crystal, case, functional, remark, transition level above valence band (+2/+1) [eV], transition level below conduction band (+2/+1) [eV]
GaN, "(F_N + V_Ga) complex, N↑ − N↓ equivalent to 1 μB at q = +2 and 2 μB at q = +1", HISS, the spin is unsure; may be a broken-symmetry spin state; this method missed its lab check, 1.00, 3.06